DFT results

trigonal In2ZrBr6 (P-3m1) | r2SCAN+rVV10 | E_form: -1.44 eV/atom
tetragonal YSc2InN (P4/mmm) | HSE12 | c33: 227.0 GPa | c44: 79.42 GPa | Poisson's ratio (Hill): 0.189 | longitudinal acoustic velocity (polycrystalline average): 6.417 km s⁻¹ | transverse wave speed cT in a polycrystalline solid: 3.973 km s⁻¹ | elastic-constant Debye temperature TD: 487.9 K
tetragonal GdSnC (P4/nmm), cell parameters taken from GdSnO | optB86b-vdW+U (remark: doubtful) | spin polarisation of the electronic states near the Fermi level: -0.10 %
triclinic SnPbW2S8 (P1) | rVV10 | E_form: -0.40 eV/atom
orthorhombic Hf3Mo (Immm) | PET-MAD-S 1.6 (machine-learned potential) | E_form: -0.05 eV/atom
MgAl2GeN4 (I-42m) | PBEsol (remark: without LO-TO splitting) | highest phonon wavenumber at q = 0 (without LO–TO splitting): 715 cm⁻¹
PtCoNi2Si2 (P4mm) | optB88-vdW (remark: doubtful: it includes the strain energy of another functional's geometry) | E_form: -0.45 eV/atom
tetragonal In2CdF4 (I4/mmm) | r2SCAN+rVV10 | atomic volume: 16.2 Å3/atom
cubic TiRhAs (F-43m), uniaxially strained by +2% along [111], zero transverse strain | SCAN+rVV10 | strain-induced change in total energy: 5.004 meV/atom | σ_uniaxial (tensile > 0): 5.347 GPa
monoclinic Ti2Mo2C3 (C2/m), biaxially strained by +0.75% in the (001) plane | LDA | density of states within about 0.2 eV of the Fermi energy: 0.395 states/eV per atom
NbMo (Pm-3m) | r2SCAN | E_form: -0.13 eV/atom
tetragonal AlBN2 (P-4m2), +2% equibiaxial strain in (001), other strain components zero | DD-r2SCANH | calculated Eg (direct): 5.133 eV